r²SCAN gives CaCo<sub>2</sub>Ge<sub>2</sub> in I4/mmm, No. 139 a G-modulus of 68 GPa and a Young's modulus of 162 GPa.